Computed values

1. Zr7NiSi8 in Pm: DFT (PBEsol) mean density of states in a window of roughly ±0.4 eV centred on E_F 0.453 states/eV per atom